DFT results

HSE06 on r2SCAN geometries run on wurtzite CdS (P6₃mc) containing 1.2×10²¹ cm⁻³ of In on the Cd site (6.25% substitution), periodic dopant array, charge state q = 0, cell fixed to the undoped r2SCAN+rVV10 lattice, no SOC (remark: not checked against measurements) finished: εF − εc for rigid undoped-host bands at matched electron concentration = 1.377 eV, DOS(EF) of the pristine host under equivalent rigid-band electron doping = 2.2e+21 per eV per cm³
TASK on r2SCAN geometries run on S_P-doped InAlP₂ (P-4m2) at 1.56% site fraction, 3.4×10²⁰ S/cm³, neutral dopants arranged periodically in an ordered alloy, fixed undoped r2SCAN cell, without spin-orbit interaction (remark: not checked against measurements) finished: εF − εc for rigid undoped-host bands at matched electron concentration = 0.064 eV, DOS(EF) of the pristine host under equivalent rigid-band electron doping = 2.7e+21 per eV per cm³
LAK on r2SCAN geometries run on cerium-doped cubic SrTiO₃ (space group Pm-3m), 6.25% Sr-site substitution, 1.0×10²¹ cm⁻³, periodically repeated neutral dopants, lattice constants fixed at the undoped r2SCAN values, no SOC (remark: not checked against measurements; forms that distort the whole host were lower) finished: εF − εc = 0.151 eV
r2SCAN meta-GGA run on MgZnO2 (Pmc21) with In on 3.12% of the Zn sites (6.6×10²⁰ cm⁻³), ordered alloy, periodic array of neutral dopants, at the undoped r2SCAN lattice, no spin-orbit coupling (remark: not checked against measurements) finished: height of the Fermi level above the conduction band bottom in the undoped crystal with the same free-electron density and a uniform neutralising background = 0.754 eV
LAK on r2SCAN geometries run on hydrogen-doped cubic SrTiO₃ (space group Pm-3m), 2.08% O-site substitution, 1.0×10²¹ cm⁻³, periodically repeated neutral dopants, lattice constants fixed at the undoped r2SCAN values, no SOC (remark: not checked against measurements) finished: εF − εc for rigid undoped-host bands at matched electron concentration = 0.147 eV, DOS(EF) of the pristine host under equivalent rigid-band electron doping = 1.3e+22 per eV per cm³
TASK on r2SCAN geometries run on InGaZnO4 (R3m) with Br on 6.25% of the O sites (3.1×10²¹ cm⁻³), crystal with Ga and Zn in separate layers, periodic array of neutral dopants, site beside 1 Ga and 3 Zn, at the undoped r2SCAN lattice, site symmetry 3m, no spin-orbit coupling (remark: not checked against measurements; the structure may be peculiar to so small a cell; the Fermi level is uncertain) finished: εF − εc = 1.613 eV
r2SCAN meta-GGA run on 4H polytype of SiC (P6₃mc) in which antimony occupies 0.781% of the carbon sites (3.8×10²⁰ dopants per cm³), uncharged dopants in a regular array, each on a hexagonal site next to 4 silicon atoms, r2SCAN lattice as before doping, 3m symmetry at the dopant, SOC ignored (remark: not checked against measurements; another form is close in energy, and other methods may prefer it) finished: height of the Fermi level above the conduction band bottom in the undoped crystal with the same free-electron density and a uniform neutralising background = 0.212 eV
LAK on r2SCAN geometries run on Al:MgZnO₂ (Pmc2₁) at [Al] = 6.6×10²⁰ cm⁻³, i.e. 3.12% of the Zn sites, neutral dopants arranged periodically in an ordered alloy, fixed undoped r2SCAN cell, without spin-orbit interaction (remark: not checked against measurements) finished: height of the Fermi level above the conduction band bottom in the undoped crystal with the same free-electron density and a uniform neutralising background = 0.741 eV
LAK on r2SCAN geometries run on MgZnO₂:Ga (space group Pmc2₁) with Ga substituting 12.5% of Mg, [Ga_Mg] = 2.6×10²¹ cm⁻³, neutral dopants arranged periodically in an ordered alloy, fixed undoped r2SCAN cell, without spin-orbit interaction (remark: not checked against measurements) finished: εF − εc = 1.546 eV
r2SCAN meta-GGA run on Zn2SnO4 (P4122) with In on 12.5% of the Zn sites (3.1×10²¹ cm⁻³), periodic array of neutral dopants, site beside 4 O, at the undoped r2SCAN lattice, site symmetry 2, no spin-orbit coupling (remark: not checked against measurements; another form is close in energy, and other methods may prefer it) finished: εF − εc for rigid undoped-host bands at matched electron concentration = 1.912 eV, DOS(EF) of the pristine host under equivalent rigid-band electron doping = 3.6e+21 per eV per cm³
LAK on r2SCAN+rVV10 geometries run on HfS2 (P-3m1) with Br on 1.04% of the S sites (3.1×10²⁰ cm⁻³), bulk layered crystal, periodic array of neutral dopants, at the undoped r2SCAN+rVV10 lattice, no spin-orbit coupling (remark: not checked against measurements) finished: εF − εc for rigid undoped-host bands at matched electron concentration = 0.072 eV, DOS(EF) of the pristine host under equivalent rigid-band electron doping = 7.1e+21 per eV per cm³
HSE06 on r2SCAN geometries run on GaP (F-43m) with S on 3.12% of the P sites (7.7×10²⁰ cm⁻³), periodic array of neutral dopants, at the undoped r2SCAN lattice, no spin-orbit coupling (remark: not checked against measurements) finished: εF − εc for rigid undoped-host bands at matched electron concentration = 0.228 eV, DOS(EF) of the pristine host under equivalent rigid-band electron doping = 5.3e+21 per eV per cm³
TASK on r2SCAN geometries run on In₂O₃:Si (Ia-3, [Si] = 4.8×10²⁰ cm⁻³, 1.56% of In sites), neutral dopants periodically arranged on sites of symmetry -3 with 6-fold oxygen coordination, undoped lattice constants from r2SCAN, SOC omitted (remark: not checked against measurements; another form is close in energy, and other methods may prefer it) finished: height of the Fermi level above the conduction band bottom in the undoped crystal with the same free-electron density and a uniform neutralising background = 0.761 eV
r2SCAN meta-GGA run on anatase TiO₂:Cl (I41/amd) with Cl_O on 1.56% of O sites, 9.1×10²⁰ cm⁻³, q = 0 dopants in a periodic supercell, undoped-host r2SCAN lattice parameters, site symmetry Cs, scalar-relativistic (remark: not checked against measurements; another form is close in energy, and other methods may prefer it) finished: εF − εc for rigid undoped-host bands at matched electron concentration = 0.317 eV, DOS(EF) of the pristine host under equivalent rigid-band electron doping = 5.3e+21 per eV per cm³
LAK on r2SCAN geometries run on diamond (Fd-3m) with Sb on 0.781% of the C sites (1.4×10²¹ cm⁻³), periodic array of neutral dopants, at the undoped r2SCAN lattice, no spin-orbit coupling (remark: not checked against measurements) finished: height of the Fermi level above the conduction band bottom in the undoped crystal with the same free-electron density and a uniform neutralising background = 0.264 eV
TASK on r2SCAN geometries run on selenium-doped GaP (F-43m) with a dopant concentration of 3.9×10²⁰ atoms/cm³ (1.56% of the phosphorus replaced), periodically repeated neutral dopants, lattice constants fixed at the undoped r2SCAN values, no SOC (remark: not checked against measurements; the sampled k-points may miss some valleys) finished: height of the Fermi level above the conduction band bottom in the undoped crystal with the same free-electron density and a uniform neutralising background = 0.147 eV